Within DFT (r2SCAN), Mg15BeO16(10-17) surface (space group R3m) (remark: perhaps lowered by a distortion) is found to have a surface formation energy of 1.61 J/m2.

Within DFT (r2SCAN), Ho3Cu3AlSi2(10-10) surface (space group P-62m) is found to have a surface formation energy of 1.54 J/m2.

Ir4SiTe7(02-21) surface (space group R3) was studied in DFT (r2SCAN), where its surface formation energy equals 0.69 J/m2.

Cu15TaNb4S20(001) surface (space group P-42m) (alternative termination) was studied in DFT (r2SCAN) (remark: may be polar), where its surface formation energy equals 0.72 J/m2.